tetragonal CrSe (P4/nmm) / DFT-r2SCAN / net spin moment: 0.00 μ_B/atom
orthorhombic Cu₂Bi₂O₅ (Pbcm) / r2SCAN+rVV10 / net spin moment: 0.00 μ_B/atom
hexagonal AlInSe₃ (P6₁) / r2SCAN+rVV10 / net spin moment: 0.00 μ_B/atom
monoclinic NbAl₃O₆ (C2/m) / DFT-r2SCAN / net spin moment: 0.00 μ_B/atom